formula & symmetry & system & functional & remark & result \\
\hline
Ba2HfOS3 & Immm & - & GGA-PBEsol & - & lowest ω_opt(Γ) (< 0 if imaginary) -42.00 cm-1; average ε∞ 6.194; static refractive index n(0) averaged over directions 2.489 \\
PdTaF₆ & #225 & - & PET-MAD-S 1.6 (machine-learned potential) & - & lowest ω_opt(Γ) (< 0 if imaginary) -47.15 cm-1 \\
MgHg2Be2S5 & I-4m2 & - & PET-OMat-S (machine-learned potential) & - & lowest ω_opt(Γ) (< 0 if imaginary) 23.60 cm-1 \\
LaScO₂Se & #63 & - & MACE-MPA-0 (machine-learned potential) & - & lowest ω_opt(Γ) (< 0 if imaginary) 60.65 cm-1 \\
Sc₂Hf₂O₇ & #227 & - & SevenNet-l3i5 (machine-learned potential) & - & lowest ω_opt(Γ) (< 0 if imaginary) -156.3 cm-1 \\
TiMnIrNi & #131 & - & PET-OMat-S (machine-learned potential) & - & lowest ω_opt(Γ) (< 0 if imaginary) 102.0 cm-1 \\
TaTiPt₂ & #123 & - & PET-OMat-S (machine-learned potential) & - & lowest ω_opt(Γ) (< 0 if imaginary) -93.41 cm-1 \\
V₃Re₅ & #123 & - & PET-OMat-S (machine-learned potential) & - & lowest ω_opt(Γ) (< 0 if imaginary) 71.76 cm-1 \\
Ba2Si3O8 & P21 & +1.5% biaxial strain in the (001) plane, other dimensions held & r²SCAN+D3(BJ)-ATM & - & lowest ω_opt(Γ) (< 0 if imaginary) 45.50 cm-1 \\
Sc₂SSe₂ & #71 & - & PET-OMat-S (machine-learned potential) & - & lowest ω_opt(Γ) (< 0 if imaginary) 97.02 cm-1 \\
Na₂HCl & #123 & - & GGA-PBEsol & - & lowest ω_opt(Γ) (< 0 if imaginary) -49.42 cm-1; average ε∞ 2.828; static refractive index n(0) averaged over directions 1.682; ne − no -0.013 \\
Lu₄NO₃ & #221 & - & HSE06 hybrid DFT & - & lowest ω_opt(Γ) (< 0 if imaginary) 118.4 cm-1 \\
Li2Ga3AlIn2 & Immm & - & GGA-PBEsol & - & lowest ω_opt(Γ) (< 0 if imaginary) 23.56 cm-1 \\
C₃H₆NSb & #15 & at 4 GPa & r²SCAN+D3(BJ) & - & lowest ω_opt(Γ) (< 0 if imaginary) 39.25 cm-1 \\
La₂Zn₅Ga₃ & #115 & - & GGA-PBEsol & - & lowest ω_opt(Γ) (< 0 if imaginary) 53.81 cm-1 \\
Mg2PbHg9S6Te6 & Cm & - & PET-OMAD-S (machine-learned potential) & - & lowest ω_opt(Γ) (< 0 if imaginary) 11.84 cm-1 \\
Hg₃MgSTe₃ & #160 & - & SG4 & - & lowest ω_opt(Γ) (< 0 if imaginary) 14.59 cm-1 \\
AlFeO₃ & #161 & - & CHGNet 0.3.0 (machine-learned potential) & not the ground state & lowest ω_opt(Γ) (< 0 if imaginary) 169.6 cm-1 \\
C5H10N2O6 & P21 & at 8 GPa & rVV10 & doubtful: the cell isn't fully relaxed & lowest ω_opt(Γ) (< 0 if imaginary) 79.18 cm-1 \\
Hg₇S₂Te₅ & #160 & - & Stillinger-Weber (force field) & - & lowest ω_opt(Γ) (< 0 if imaginary) 17.00 cm-1 \\
Li₂SiTeO₆ & #146 & - & PET-OMat-S (machine-learned potential) & - & lowest ω_opt(Γ) (< 0 if imaginary) 200.8 cm-1 \\
NbMoCo & #107 & - & r2SCAN meta-GGA & - & lowest ω_opt(Γ) (< 0 if imaginary) 133.2 cm-1 \\
Pd₅Bi & #67 & - & GGA-PBEsol & - & lowest ω_opt(Γ) (< 0 if imaginary) 51.63 cm-1 \\
Sc₂InTe & #166 & - & MACE-MPA-0 (machine-learned potential) & - & lowest ω_opt(Γ) (< 0 if imaginary) 97.66 cm-1 \\